Simulation summary

HfI4 adsorbed on Si(100)-(2×1), with one Cl on each dimer atom, coverage 0.85 per nm², intact | HSE06-D3//r²SCAN+rVV10 (remark: not checked against measurements; at best metastable, as a reacted form is lower in r2SCAN+rVV10) | adsorption energy (negative if bound): -0.65 eV
free-standing (011) slab of monoclinic (P21/c) HfO2 with 7 cation layers, clean surface | LDA on r²SCAN+rVV10 geometries (remark: not checked against measurements) | surface energy (mean of both faces): 2.03 J/m2 | energy relative to the bulk monoclinic (P21/c) phase: 674.2 meV per cation | magnitude of the difference between its faces' vacuum levels: 0.46 eV
the aqueous cleavage of the Si-Si bond of SiF3-SiH3 (a cluster model of silicon) by HF2⁻, 3 further explicit waters, etchant at 1 mol/L, associative path | ωB97M-V/SMD//B3LYP-D4 (remark: this method missed its lab check) | Gibbs energy barrier at 25 °C (largest rise from the reactants or any minimum reached first): 58.4 kJ/mol | log10 of the Eyring rate per bond in s⁻¹ (25 °C, 1 mol/L of etchant): 2.6 | log10 of the second-order Eyring rate constant per bond in L mol⁻¹ s⁻¹ (25 °C, dilute limit): 5.2
pair of neutral Mn and Ta atoms in vacuum, lowest electronic state found, interaction energy divided by the bare nuclear Coulomb repulsion | scalar-relativistic r²SCAN (remark: not checked against measurements; lacks spin-orbit coupling, which matters here) | screening function (1 Å apart): 0.00450 | screening function (1.1 Å apart): 0.00283 | screening function (1.2 Å apart): 0.00172 | screening function (1.3 Å apart): 0.000974 | screening function (1.4 Å apart): 0.000494 | screening function (1.5 Å apart): 0.000197
the reaction CH3C(O)2CHC(C)O* → CH3C(O)2CC(C)O* + H* on Mo(110) | optB88-vdW//rev-vdW-DF2 (remark: not checked against measurements) | reaction energy (each species adsorbed separately): 0.29 eV
copper(I) oxide (Cu2O) (#224), N substitutional on O (NO), charge -1, Td symmetry, local vibrational mode: the only one, 3-fold degenerate | DFT-r2SCAN | share of the mode's kinetic energy (on the defect's N): 0.79 | share of the mode's kinetic energy (on a Cu 1.80 Å from the defect's N): 0.04 | share of the mode's kinetic energy (on a Cu 1.81 Å from the defect's N, the highest in share of 3 such): 0.04 | share of the mode's kinetic energy (on a Cu 1.81 Å from the defect's N, the 2nd highest in share of 3 such): 0.04 | share of the mode's kinetic energy (on a Cu 1.81 Å from the defect's N, the 3rd highest in share of 3 such): 0.04
titanium disilicide (TiSi2) (#70), Ni hopping between interstitial positions, cell setting with a < b < c | PBEsol on r²SCAN geometries (remark: not checked against measurements) | migration barrier (in all three dimensions): 1.90 eV | solution energy at the highest saddle (against bulk Ni): 2.46 eV
bare (110)-oriented tungsten surface, surface W atom (bonded to 10 W, and to C of the adsorbate; level with the adsorbate-free surface's top heavy atom; one of 2 alike) beside reacted GaMe3 (split into CH3Ga (on W) and 2 × CH3 (on W)), surface coverage 0.88 nm⁻² | r²SCAN+rVV10 (remark: other products may be lower) | shortest bond length W-W: 2.68 Å | longest bond length W-W: 3.18 Å | bond length W-C (to the adsorbate): 2.27 Å
tungstenite (tungsten disulfide) (#194), Si substitutional on W (SiW), atoms exchanged with reservoirs of the pure elements | r²SCAN+rVV10 with HSE06 band edges (remark: not checked against measurements) | formation energy with Fermi level in mid gap: 3.94 eV | most stable charge with Fermi level in mid gap: -1 e
C absorbed interstitially just under the Si-terminated PtSi(011) surface, axes b < a < c, 1.3 C atoms/nm², most stable site 2.37 to 4.73 Å deep | BEEF-vdW on rescaled rev-vdW-DF2 geometries (remark: the same calculation in rev-vdW-DF2 missed its lab check on pure metals) | absorption energy (C taken from gaseous CH4 minus 2 H2, negative if exothermic): 4.23 eV | energy relative to C on the surface: 0.87 eV
wurtzite-type AlN with scandium substituted on 8.33% of the cation sites, (0001) film biaxially strained by +1%, one Al44Sc4N48 SQS, P reversal in 48 f.u., lowest path found, path unconstrained | HSE06 on r²SCAN+rVV10 geometries | calculated band gap (at the transition state): 4.81 eV
an adatom of Si on free-standing monolayer 2H-MoSe2 | dielectric-dependent range-separated hybrid r²SCAN (remark: such values missed their lab check) | transition level above valence band (+2/+1): 0.59 eV | transition level below conduction band (+2/+1): 1.85 eV | transition level relative to the vacuum level (+2/+1): -5.40 eV
parallel bilayer of MoSe2 on WSe2 midway between AbA BcB and AbA CaC stacking, stacking labeled bottom to top, anions in uppercase, strained to a common lattice constant, applied out-of-plane field D/ε0, positive upward, fixed atomic positions | r²SCAN+rVV10 (remark: not checked against measurements) | energy relative to AbA BcB stacking at 2 V/nm: 14.69 meV per unit cell
VCl3(NCO)⁻(g) → VCl2(NCO)⁻(g) + Cl(g) | ωB97M-V//ωB97X-D3(BJ) (remark: not checked against measurements; far from the other functionals) | dissociation energy at 0 K: 4.09 eV
beta-Ga2O3 (C2/m), N on O's site next to a vacancy of O, charge 0, spin 1/2, on the O site with 3 Ga at a mean 1.91 Å and the O site with 4 Ga at a mean 2.01 Å, about Cs symmetry, nucleus: O with 3 Ga at 1.83 to 1.94 Å, 4.3 Å from the atom with the most spin | PBEsol on HSE06 geometries (remark: this charge is never the stable one) | isotropic ¹⁷O hyperfine coupling a: -15.2 MHz | axial ¹⁷O hyperfine coupling b (A∥ = a + 2b): -0.54 MHz | quadrupole coupling eQVzz/h of ¹⁷O: 5.21 MHz | net spin on the atom (in its Voronoi cell): 0.006 electrons
zinc-blende InSb (F-43m), La on In's site | DFT-HSE06 (remark: this method missed its lab check) | only stable charge: 0.00 e
underdense amorphous InGaZnO4 of density 5.24 g/cm³, O atom (neighbours Ga at 1.80 Å (which has 4 O), Ga at 1.94 Å (5 O), Zn at 1.99 Å (3 O); 3.05 Å from the defect) at interstitial H (charge -1; as H on metal; nearest metals Zn at 1.7 Å, Zn at 1.8 Å, Zn at 3.5 Å, Ga at 3.6 Å and In at 3.7 Å) | DFT-r2SCAN (remark: not checked against measurements; a learned potential made the glass; usually not the lowest form at this charge; includes a lasting rearrangement of the glass; without the cell's charged background, about 0.2 eV higher per unit of positive charge; with the core hole its sign may differ) | initial-state O 1s binding-energy shift (relative to its element's mean in the defect-free film): -0.40 eV | initial-state O 1s binding-energy shift (relative to the same atom without the defect): -0.45 eV
gaseous CrH2, name: chromium dihydride | ωB97M-V//ωB97X-D3(BJ) (remark: not checked against measurements) | adiabatic ionization energy (the cation is rearranged): 6.41 eV | vertical electron affinity: 0.49 eV | adiabatic electron affinity: 1.29 eV | anion vertical detachment energy: 1.59 eV
amorphous In-Ga-Zn oxide (In:Ga:Zn = 3:1:1), Ga atom (neighbours O at 1.83, 1.83 and 1.92 Å; nearest metal In at 3.05 Å; 1.63 Å from the defect) with the most spin in its sphere at an O vacancy (charge +1; the missing O was bonded to 2 In, 1 Ga and 1 Zn; nearest metals Ga at 1.6 Å, In at 2.2 Å, In at 2.3 Å, Zn at 2.6 Å and Ga at 3.2 Å) | LAK on r²SCAN geometries (remark: a learned potential made the glass; the structure isn't a minimum in HSE06; it may ionize in a larger cell; this form is never the stable one in HSE06) | net s spin on the atom (in its PAW sphere): 0.119 electrons | net p spin on the atom (in its PAW sphere): 0.103 electrons | net d spin on the atom (in its PAW sphere): 0.001 electrons
NbSi2 (P6222), 0.2 at.% excess Nb | RPBE + transition-state theory with r²SCAN vibrations (remark: the same calculation in r2SCAN missed its lab check on diffusion in compounds; a lower path may exist) | Arrhenius activation energy at 300 °C of the net-transport (not tracer) diffusivity of Si (along c): 1.60 eV | log10 of the net-transport (not tracer) diffusivity of Si in cm²/s at 100 °C (along c): -25.8 | log10 of the net-transport (not tracer) diffusivity of Si in cm²/s at 300 °C (along c): -18.2 | log10 of the net-transport (not tracer) diffusivity of Si in cm²/s at 400 °C (along c): -16.1
HfO2 in the antipolar Pbca structure with a cation-site Sn doping level of 25%, zero stress, one Hf24Sn8O64 special quasirandom structure (SQS) | r²SCAN+rVV10 | mean Bader charge of Sn: 2.60 e | mean Bader charge of Hf: 2.73 e | mean Bader charge of O: -1.35 e
an adlayer of NH2 on Al-terminated Al3Ta(110), 1.4 nm² cell | RPBE//rev-vdW-DF2 (remark: not checked against measurements; the surface itself rearranges) | mean formation energy per adsorbate (8.6 per nm², against NH3(g) and H2(g)): -0.40 eV | mean formation energy per adsorbate (11.5 per nm², against NH3(g) and H2(g)): -0.26 eV | mean formation energy per adsorbate (12.9 per nm², against NH3(g) and H2(g)): -0.16 eV
the gas-phase dissociative ionization e⁻ + ClNO2 → ClNO + O⁺ + 2 e⁻ | ωB97M-V//ωB97X-D3(BJ) (remark: not checked against measurements; unsure, as CCSD(T) disagrees) | thermochemical threshold energy at 0 K: 16.80 eV
wurtzite gallium nitride (#186), Os substitutional on Ga (OsGa), N↑ − N↓ equivalent to 2 μB at q = +3 and 1 μB at q = +2 | DD-r²SCAN (remark: such values missed their lab check) | emission width at 0 K (electron capture at charge +3): 0.38 eV